Calculated properties

When ordered PbBeS₁.₅Se₀.₅ (space group R3m) is calculated with r2SCAN meta-GGA, the hole eff. mass (directional harmonic avg.) is 0.411 m₀.
We ran HSE06 hybrid DFT on ZnGa2GeO6 (space group R3) (remark: doubtful) and found that its hole eff. mass (directional harmonic avg.) is 2.433 m₀.
In the lab, unstrained CdSe (P63mc) shows a hole mass of 0.6 m_e (density-of-states). We ran r2SCAN meta-GGA on zinc-blende CdSe ((110)-plane biaxial strain: +0.8%) and found that its hole eff. mass (directional harmonic avg.) is 0.239 m₀, its strain energy Es is 0.702 meV atom⁻¹ and its average in-plane stress (tensile positive) is 0.620 GPa.
When LaFI₂ (space group P6₃/mmc) is calculated with r2SCAN+D3(BJ), the hole eff. mass (directional harmonic avg.) is 0.795 m₀.